Calculations on F on P's site in zinc-blende InP [F-43m] (charge +2, F relaxed off the site) with DFT-HSE06 (remark: rough, as a distortion around the defect is nearly unstable) yield a k_stretch(F–In) for the 2 nearest In neighbouring F or its starting site of 2.2 eV/Å² and a longitudinal spring constant between fluorine and its 3rd through 4th nearest indium atoms among the neighbors of its relaxed and initial positions of -0.5 eV/Å².